Calculated properties

The (101) facet of Zr₂Ge (space group I4/mcm) (10.4 Å thick) was studied in PBEsol, where its work function equals 3.5 eV.